We ran optB86b-vdW on Pb3ZrHfTiO9 (space group Pm, monoclinic) (remark: doubtful: it includes the strain energy of another functional's geometry) and found that its energy of mixing from Pb3ZrTi2O9 and Pb3ZrHf2O9 in the Pm structure is 1.274 meV/atom.